{"formula": "gas-phase reaction [Hf(NCO)4]2 → 2 Hf(NCO)4", "xc": "PBE0-D3(BJ)", "remark": "not checked against measurements", "dissociation enthalpy at 298 K [kJ/mol]": 87.8, "reaction entropy at 298 K and 1 bar [J/(mol K)]": 170}
{"formula": "Si2N2O", "sg": "Cmc21", "case": "P on Si's site next to interstitial H, charge 0, C1 symmetry", "xc": "RPBE at r²SCAN's lattice", "bond length H-P (at the defect) [Å]": 1.422}
{"formula": "CH3NHCH adsorbed on Ni-terminated δ-Ni2Si(100) (axes b < a < c)", "xc": "rev-vdW-DF2", "net Bader charge on the adsorbate [e]": -0.54, "work function change on adsorption (one adsorbate per 1.05 nm²) [eV]": -0.97, "highest harmonic wavenumber of the adsorbate [cm-1]": 3213}
{"formula": "amorphous InGaZnO4 quenched at 3 K/ps", "case": "O atom (neighbours Ga at 1.82 Å (which has 4 O), Zn at 1.98 Å (5 O), Zn at 2.03 Å (4 O), In at 2.24 Å (6 O); 2.3 Å from the defect) at an O vacancy (charge +2; the missing O was bonded to 2 Ga and 2 Zn; nearest metals Ga at 2.1 Å, Zn at 2.2 Å, Zn at 2.3 Å, Ga at 2.3 Å and In at 3.4 Å)", "xc": "LAK with a full core hole on r²SCAN geometries", "remark": "such values missed their lab check; a learned potential made the glass", "shift of the onset of the O K-edge absorption (relative to the same atom without the defect) [eV]": -0.39, "shift of the centroid of the O K-edge absorption (relative to the same atom without the defect) [eV]": -0.36}
{"formula": "C", "sg": "Fd-3m", "case": "Mg_i defect, 1E20 defects/cc, defect charge +2, free-carrier scattering off", "xc": "r²SCAN + T-matrix and Boltzmann transport", "remark": "this method missed its lab check on dopants that give free carriers", "mean phonon-defect scattering rate (4 THz) [ns⁻¹]": 1.4, "mean phonon-defect scattering rate (6 THz) [ns⁻¹]": 9.7, "mean phonon-defect scattering rate (8 THz) [ns⁻¹]": 55, "mean phonon-defect scattering rate (12 THz) [ns⁻¹]": 380, "mean phonon-defect scattering rate (16 THz) [ns⁻¹]": 170, "mean phonon-defect scattering rate (24 THz) [ns⁻¹]": 250}
{"formula": "hydroxylated hexagonal La2O3(0001) (10.0 OH/nm²)", "case": "N atom (in C9H17N2Zr; bonded to 2 C and Zr; accepting an H bond from O; one of 2 alike) of the adsorbed product of the step O-H* + ZrCp(NMe2)3 → O-Zr(C5H5)(NMe2)2* + HNMe2, adsorbate coverage of 0.83 per nm²", "xc": "HSE06 ΔSCF on r²SCAN+rVV10 geometries", "remark": "not checked against measurements; one of several forms of this termination; the surface is metastable, as it has a lower form; the product may have lower forms; a little less sure, as it converged slowly", "core-level N 1s binding-energy shift (relative to N bonded to 2 C and Zr in gaseous ZrCp(NMe2)3) [eV]": -1.83}
{"formula": "RuAl", "sg": "Pm-3m", "case": "freestanding NW (wire axis ∥ [100], D = 1.84 nm), modeled as a periodic Al30Ru30 cell of 60 atoms", "xc": "RPBE on rescaled r²SCAN geometries", "remark": "functionals differ widely on its moments", "largest atomic magnetic moment [μB]": 0.75, "lowest atomic magnetic moment (negative if opposed to the largest) [μB]": -0.75, "net sum of the atomic magnetic moments (per 60-atom cell) [μB]": 0.00}
{"formula": "gas-phase dissociative ionization e⁻ + InCl2(Me-amd) → InCl2⁺ + Me-amd + 2 e⁻", "case": "Me-amd: N,N'-dimethylacetamidinato", "xc": "B2GP-PLYP-D3(BJ)//ωB97X-D3(BJ)", "remark": "not checked against measurements", "thermochemical threshold energy at 0 K [eV]": 11.80}
{"formula": "Ge-doped t-ZrO2 (P42/nmc, 25% Ge on cation sites)", "case": "relaxed lattice parameters and positions (zero stress), one Zr24Ge8O64 SQS, no configurational averaging", "xc": "r²SCAN", "remark": "the same calculation in r2SCAN+rVV10 missed its lab check; the tetragonal cell is distorted, and is tetragonal only on average", "mean static permittivity (at fixed strain)": 30.3, "lowest principal static permittivity (at fixed strain)": 18.0, "middle principal static permittivity (at fixed strain)": 35.5, "highest principal static permittivity (at fixed strain)": 37.4}
{"formula": "interstitial H in amorphous In-Ga-Zn oxide (In:Ga:Zn = 2:1:2)", "case": "charge +1, as a hydroxyl whose O is bonded to Zn at 1.99 Å, In at 2.07 Å, with the next O 1.81 Å from H", "xc": "r²SCAN", "remark": "a learned potential made the glass; this method's wavenumbers just missed their lab check", "harmonic O-H stretch wavenumber [cm-1]": 3375, "O-H bond length [Å]": 0.981, "Bader charge of H [e]": 0.61}
{"formula": "gas-phase reaction Zr(CF3)Cl3 → ZrCl3 + CF3", "xc": "r²SCAN-D4//PBE0-D3(BJ)", "remark": "not checked against measurements", "bond dissociation enthalpy at 298 K [kJ/mol]": 255.5}
{"formula": "RhCl3(ads) → RhCl2(ads) + Cl(ads) on the Rh(211) surface", "xc": "optB88-vdW//rev-vdW-DF2", "remark": "this method puts whole depositions too far uphill", "reaction energy (each species adsorbed separately) [eV]": -0.44}
{"formula": "Cu(iPr-amd) adsorbed on Al-terminated θ-CuAl2(001)", "case": "iPr-amd: N,N'-diisopropylacetamidinate", "xc": "r²SCAN+rVV10//rev-vdW-DF2", "remark": "the same calculation in rev-vdW-DF2 missed its lab check", "adsorption energy (negative if bound) [eV]": -4.68, "formation energy (against Cu(s), CH4(g), NH3(g) and H2(g)) [eV]": 6.21}
{"formula": "Mo substituting for W in amorphous W4N", "case": "average over sites", "xc": "RPBE on r²SCAN geometries", "remark": "not checked against measurements; a learned potential made the glass; sites were chosen for an easy hop of the host's atom", "barrier to hop into a neighbouring W vacancy [eV]": 0.60}
{"formula": "interstitial Y atom in OSG (SiCOH) with two methyl groups per three Si atoms", "case": "in charge state +1, mean value across supercells", "xc": "PBEsol on r²SCAN geometries", "remark": "not checked against measurements; the glass is a bond-switching model; charge or spin leaves the guest in some cells; a lower path may be missing; an electronic state is unsure; a saddle is unconfirmed", "barrier to migrate 10 Å from its lowest site [eV]": 4.24}
{"formula": "rhombohedral BaTiO3", "case": "B_Ti defect", "xc": "HSE", "remark": "this charge state isn't settled", "distance from the B atom to its nearest neighbour, O (charge +3) [Å]": 1.42, "displacement of the B atom from the lattice site (charge +3) [Å]": 0.83, "distance from the B atom to its nearest neighbour, O (charge +2) [Å]": 1.42, "displacement of the B atom from the lattice site (charge +2) [Å]": 0.75, "distance from the B atom to its nearest neighbour, O (charge -1) [Å]": 1.39, "displacement of the B atom from the lattice site (charge -1) [Å]": 1.02}
{"formula": "Hf0.5Zr0.5O2:Sr (9.38 cat%) in the monoclinic P21/c phase with compensating V_O on 4.69% of sites", "case": "relaxed lattice parameters and positions (zero stress), one Zr15Hf14Sr3O61 SQS, no configurational averaging", "xc": "HSE06 on r²SCAN+rVV10 geometries", "remark": "not checked against measurements", "calculated band gap (counting any defect levels) [eV]": 5.03}
{"formula": "amorphous mixed oxide of indium, gallium and zinc in the atomic proportions 2:1:3", "case": "Zn atom (bonded to 5 O; 2.91 Å from the defect) at an O vacancy (charge 0; the missing O was bonded to 2 In, 1 Ga and 1 Zn; nearest metals Ga at 1.7 Å, In at 2.1 Å, In at 2.4 Å, Zn at 2.7 Å and Zn at 2.9 Å)", "xc": "LAK on r²SCAN geometries", "remark": "such values missed their lab check; a learned potential made the glass; it may ionize in a larger cell", "quadrupole coupling C_Q of ⁶⁷Zn [MHz]": 20.3}
{"formula": "alpha-quartz SiO2", "sg": "P3221", "case": "Re on Si's site, net spin 1 μB at charge 0 and 2 μB at charge -1, in a metastable form at charge -1", "xc": "HSE06 + one-dimensional multiphonon theory", "remark": "from an extrapolated curve; other routes probably dominate; depends on where the coupling is taken; such values missed their lab check badly, and real capture can be far faster", "direct multiphonon capture cross-section at 300 K (electron capture at charge 0) [cm²]": 3.7e-18, "direct multiphonon capture cross-section at 150 K (electron capture at charge 0) [cm²]": 4e-18, "direct multiphonon capture cross-section at 450 K (electron capture at charge 0) [cm²]": 3.6e-18, "direct multiphonon capture coefficient at 300 K (electron capture at charge 0) [cm³/s]": 6.2e-11, "activation energy of the capture cross-section near 300 K (electron capture at charge 0) [eV]": 0.00}
{"formula": "amorphous In-Ga-Zn oxide (In:Ga:Zn = 3:1:2)", "case": "O atom (bonded to 2 In and 1 Zn; to 3 In and 1 Zn without the defect; 2.90 Å from the defect) at interstitial H (charge +1; as a hydroxyl; nearest metals In at 2.6 Å, In at 2.7 Å, In at 2.7 Å, Zn at 2.9 Å and Ga at 3.0 Å)", "xc": "LAK on r²SCAN geometries", "remark": "such values missed their lab check; a learned potential made the glass; the structure isn't a minimum in HSE06", "quadrupole coupling C_Q of ¹⁷O [MHz]": 4.09}
{"formula": "Cu(111) with 25% of its top-layer atoms replaced by Si", "xc": "GGA-PBEsol", "remark": "the added element's arrangement is assumed", "work function [eV]": 4.90}
{"formula": "amorphous mixed oxide of indium, gallium and zinc in the atomic proportions 1:1:4", "case": "O atom (bonded to 1 Ga and 2 Zn; 3.59 Å from the defect) at an O vacancy holding one H (charge +1; as H on metal; the missing O was bonded to 1 In and 3 Zn; nearest metals Zn at 1.7 Å, Zn at 1.9 Å, In at 2.2 Å, Zn at 2.5 Å and Ga at 3.6 Å)", "xc": "r²SCAN", "remark": "such values missed their lab check; a learned potential made the glass; the sign means little, as η is near 1", "quadrupole coupling C_Q of ¹⁷O [MHz]": -4.71, "field-gradient asymmetry η": 1}
{"formula": "gas-phase dissociation TaF5(thf) → TaF4(thf) + F", "case": "thf: tetrahydrofuran", "xc": "ωB97M-V//ωB97X-D3(BJ)", "remark": "not checked against measurements", "bond dissociation energy at 0 K [eV]": 6.32}
{"formula": "clean Ru(0001) surface", "case": "reaction Ru(cymene)(chd) → Ru(cymene)* + chd* (Ru(cymene)(chd) = (1,3-cyclohexadiene)(p-cymene)ruthenium) at a full inhibitor layer of acetic acid (bound by AcOH → C2H3O2* + ½ H2; 7.6 per nm²), less one molecule per cell,, 1.57 nm² surface unit cell, gas-phase pressure of 10 Pa", "xc": "transition-state theory on rev-vdW-DF2//r²SCAN+rVV10", "remark": "not checked against measurements; a surface atom is drawn up, over an unknown barrier; from a constrained structure, not a true saddle; its electronic state is in doubt; the final products' energy is unknown; with estimated vibrations", "log10 of the net rate per site in s⁻¹, ignoring competing reactions (150 °C)": -85.5, "log10 of the net rate per site in s⁻¹, ignoring competing reactions (250 °C)": -69.7, "log10 of the net rate per site in s⁻¹, ignoring competing reactions (350 °C)": -58.9}